First-principles data

MnGeO2(BO3) (P21/c, monoclinic) / r2SCAN+U / volume per atom: 11 Å³/atom